r²SCAN+rVV10 predicts that the Ag(001)–SrHfO3(001) (orthorhombic perovskite structure) interface has an interface distance d_int of 2.31 Å.
r²SCAN+rVV10 gives Ta2N(0001) with a Sn(101) overlayer, coincidence cell 2 a work of interfacial separation of 3.24 J/m², a shortest interatomic distance across the interface of 2.75 Å and a contact potential of -0.797 eV.
HSE06 with r²SCAN's spin-orbit shift predicts that CdBr2 on antimonene has a calculated Eg(antimonene) of 1.47 eV and a calculated Eg(CdBr2) of 4.38 eV.
r²SCAN+rVV10 gives TiN(100) with a CuAl2(211) overlayer, coincidence cell 2 a work of interfacial separation of 1.44 J/m², a shortest interatomic distance across the interface of 2.00 Å and a contact potential of 1.49 eV.
r²SCAN+rVV10 predicts that Pnma MoO3(100) on R-3m Sb2Te3(0001) has a work of interfacial separation of 0.358 J/m², a shortest interatomic distance across the interface of 3.11 Å and a dipole-induced potential shift at the interface of 2.19 eV.
r²SCAN+rVV10 gives Fm-3m PbS(100) on P4/nmm SrHBr(001) a work of interfacial separation of 0.338 J/m², a shortest interatomic distance across the interface of 3.20 Å and a dipole-induced potential shift at the interface of -0.0330 eV.
a dielectric-dependent hybrid + SOC predicts that β-AlIn0.25Ga0.75O3/β-Ga2O3 on β-Ga2O3(010) has an electron barrier from β-AlIn0.25Ga0.75O3 into β-Ga2O3 of -0.623 eV, a calculated Eg(β-AlIn0.25Ga0.75O3) of 5.73 eV and a calculated Eg(β-Ga2O3) of 5.04 eV.
r2SCAN gives Zr5Ge3 [P6_3/mcm] an E_f of -0.88 eV per atom.
r²SCAN+rVV10 gives Fm-3m MgO(100) on Fm-3m SrS(100) a work of interfacial separation of 0.396 J/m², a shortest interatomic distance across the interface of 2.93 Å and a dipole-induced potential shift at the interface of 0.0717 eV.
r²SCAN+rVV10 with HSE06 band edges gives a Ti2AlN(0001)/AgLaOS(001) stack (remark: this method failed a lab check: a barrier's change between two metals on one substrate) an electron barrier height of 0.790 eV and a hole barrier height of 1.60 eV.
r²SCAN+rVV10 gives GdGaO3(001) with a FePt(100) overlayer (remark: this method failed a lab check: work of separation) a work of interfacial separation of 1.67 J/m².
r²SCAN+rVV10 gives Ca2V2O7(001) with a Nb(110) overlayer (remark: this method failed a lab check: work of separation) a work of interfacial separation of 2.23 J/m².
r²SCAN+rVV10 gives the MgI2/SnS vdW heterojunction an adhesion energy of 11.5 meV Å⁻², a vertical distance between the layers of 3.86 Å and an interface dipole (ID) of -0.128 eV.
r²SCAN+rVV10 predicts that the BiITe/PbFI vdW heterojunction has an adhesion energy of 10.2 meV Å⁻², a vertical distance between the layers of 3.81 Å and an interface dipole (ID) of 0.0683 eV.
r²SCAN+rVV10 gives SnO2(100) with a GaPO4(0001) overlayer, coincidence cell 2 a work of interfacial separation of 1.15 J/m², a shortest interatomic distance across the interface of 1.76 Å and a dipole-induced potential shift at the interface of -1.02 eV.
r²SCAN+rVV10 with HSE06 band edges predicts that RuP2(101) deposited on LiCoO2(10-14), coincidence cell 2 has a hole barrier from RuP2 into LiCoO2 of 1.84 eV and an electron barrier from LiCoO2 into RuP2 of -1.37 eV.